Calculations on monoclinic Ag2Au5Mg (space group #12) with r²SCAN+SOC yield a mean density of states in a window of roughly ±0.4 eV centred on EF of 0.277 states/eV per atom. Calculations on the (10-11) surface of Pd2Ni3 (space group R-3m) (9.0 Å film) with DFT-PBEsol yield a specific surface energy of 2.06 J/m^2. With r²SCAN+SOC, we obtain for Nb2B3 (space group C2/c) a mean density of states in a window of roughly ±0.4 eV centred on EF of 0.275 states/eV per atom. With DFT (r2SCAN), we obtain for monoclinic FeNa2O4Tl (space group #10) a highest spin magnetic moment among all atomic sites of 4.052 μ_B. Calculations on a neutral calcium self-interstitial in tetragonal Au5Ca8Pd (space group #82) (28-atom simulation cell) with r²SCAN+rVV10 yield a mean density of states in a window of roughly ±0.4 eV centred on EF of 0.539 states/eV per atom. Calculations on tetragonal CuGeMn2 (space group #123) with DFT-PBEsol yield a mean density of states in a window of roughly ±0.4 eV centred on EF of 0.634 states/eV per atom, a degree of spin polarisation around EF of -8.73 % and a highest spin magnetic moment among all atomic sites of 2.509 μ_B. Calculations on the (100) face of monoclinic Bi2GaIn6 (space group #12) (9.2 Å thick layer) with DFT-PBEsol yield a mean density of states in a window of roughly ±0.2 eV centred on EF of 0.526 states/eV per atom. With DFT (r2SCAN), we obtain for a neutral Hf-on-Ti antisite in HfTiN2 (space group P63/mmc) (32-atom cell) a mean density of states in a window of roughly ±0.4 eV centred on EF of 0.117 states/eV per atom. Calculations on Ca2Pd4InSb3 (space group P-4m2) with DFT (r2SCAN) yield a cell length a of 4.479 Å and a unit-cell edge length c of 11.09 Å. With DFT-PBEsol, we obtain for a neutral V-on-Mo antisite in TaVMoC2 (space group R3m) (35-atom cell) a mean density of states in a window of roughly ±0.4 eV centred on EF of 0.581 states/eV per atom. With PBEsol+DMFT, we obtain for an oxygen-for-selenium substitution in 2H-niobium diselenide (1 out of 16) a largest persistent d-electron local moment in the paramagnet of 0.306 μ_B and a maximum instantaneous local moment of a d shell of 1.712 μ_B. Calculations on tetragonal CuPd2Sc (space group #123) with DFT (r2SCAN) yield a cell length a of 4.021 Å and a unit-cell edge length c of 3.697 Å. Calculations on cubic FeInRh2 (space group #225) with DFT (r2SCAN) yield a magnetization M of 1.12 Bohr magnetons per atom. Calculations on a neutral oxygen monovacancy (site 6 of 8) in monoclinic Ag2Mo3O16Te3 (space group #5) (24 atoms per supercell, pure elements as reference) with hybrid DFT (HSE06) (remark: doubtful: it includes the strain energy of another functional's geometry) yield a defect formation enthalpy ΔHf of 2.38 eV. Calculations on tetragonal AgCd2InSe4 (space group #121) with revPBE0 yield a theoretical max. energy gap near EF of 1.874 eV and a theoretical occupied-unoccupied gap of 1.874 eV. Calculations on orthorhombic copper(I) dicyanamide (space group #63) with HSE06+D3(BJ) yield a theoretical max. energy gap near EF of 3.481 eV and a theoretical occupied-unoccupied gap of 3.481 eV. With rVV10, we obtain for a tellurium-for-bromine substitution (site 2 of 2) in monoclinic Br6FeZr (space group #12) (1 out of 24) a M_tot per cell of 1 μ_B. With vdW-DF3-opt1, we obtain for trigonal CF2Sc2 (space group #164) a frequency of the lowest Γ-point optical mode (negative values denote imaginary frequencies) of 186.2 cm-1. Calculations on a sulfur-for-arsenic substitution (site 2 of 3) in monoclinic As3Ga7P4 (space group #8) (1 out of 9) with DFT (r2SCAN) yield a cell length a of 6.801 Å, a length of lattice vector b of 3.934 Å, a unit-cell edge length c of 22.47 Å, an avg. dopant–NN distance (4 neighbors) of 2.448 Å and a change in cell volume per atom of 0.399 %. With BEEF-vdW, we obtain for rhombohedral CuNiSr2 (space group #160) a theoretical band-gap energy of 0.00 eV. Calculations on an yttrium-for-hafnium substitution in tetragonal dihafnium silicide (space group #140) (1 out of 16) with DFT-PBEsol yield a mean density of states in a window of roughly ±0.4 eV centred on EF of 0.561 states/eV per atom. With DFT-PBEsol, we obtain for tetragonal Al5NbRuTi (space group #123) a mean density of states in a window of roughly ±0.4 eV centred on EF of 0.649 states/eV per atom. Calculations on tetragonal AsPPu2 (space group #123) with HSE12s yield a magnetization M of 2.49 Bohr magnetons per atom. Calculations on orthorhombic FNiO2 (space group #20) with DFT (r2SCAN) (remark: doubtful: a missing or small moment may come from starting with too little spin, or none) yield a mean density of states in a window of roughly ±0.2 eV centred on EF of 0.513 states/eV per atom. Calculations on a cadmium-for-indium substitution (site 1 of 2) in rhombohedral Cl3InK (space group #146) (1 out of 8) with DFT (r2SCAN) yield a cell length a of 7.502 Å, a unit-cell edge length c of 18.75 Å, an avg. dopant–NN distance (6 neighbors) of 2.710 Å and a change in cell volume per atom of -3.866 %. Calculations on rhombohedral Al3CuIr2Ru2 (space group #166) with PET-OMAD-S (machine-learned potential) (remark: without LO-TO splitting) yield a highest optical phonon frequency at Γ of 349 cm-1. With EV93, we obtain for the (100) face of orthorhombic Ge2Rh5Si (space group #55) (13.4 Å thick layer) a theoretical band-gap energy of 0.00 eV. Calculations on an iron-for-rhodium substitution (11-fold site) in tetragonal NbRh5Si (space group #123) (1 out of 20) with hybrid DFT (HSE06) (remark: doubtful: it includes the strain energy of another functional's geometry) yield a substitution energy E_sub of 0.68 eV. With HISS, we obtain for the (110) face of cubic AlMgPdPt (space group #216) (17.4 Å thick layer) a vacuum work function of 4.50 eV. With DFT (r2SCAN), we obtain for a cadmium-for-indium substitution in orthorhombic Ag2InMg8 (space group #44) (1 out of 4) a cell length a of 4.741 Å, a length of lattice vector b of 14.14 Å, a unit-cell edge length c of 6.901 Å, an avg. dopant–NN distance (9 neighbors) of 2.948 Å and a change in cell volume per atom of -0.293 %. With rev-vdW-DF2, we obtain for the (0001) face of hexagonal GeIrZn2 (space group #194) (16.4 Å thick layer) (remark: doubtful: it includes the strain energy of another functional's geometry) a specific surface energy of 1.35 J/m^2. Calculations on a germanium-for-nitrogen substitution (site 4 of 6) in triclinic MoN3Sr (space group #1) (1 out of 18) with hybrid DFT (HSE06) yield a theoretical max. energy gap near EF of 0.896 eV, a theoretical occupied-unoccupied gap of 0.896 eV, a M_tot per cell of 1 μ_B and a highest spin magnetic moment among all atomic sites of 0.327 μ_B.